DFT results

Within DFT (r2SCAN), the (111) full-Heusler SnTiCo$_2$ surface (a half-occupied layer of Ti termination above Co) is found to have a tensile surface stress averaged over directions of 0.1 N/m.
Within hybrid DFT (HSE06), the vacancy–H complex (v$_{Si}$–H$_{i}$) in zircon-type ZrSiO$_4$ (remark: the host may rearrange around v_Si–H_i(+1); the host may rearrange around v_Si–H_i(0)) is found to have a transition level above valence band (+1/0) of 1.99 eV and a transition level below conduction band (+1/0) of 4.46 eV.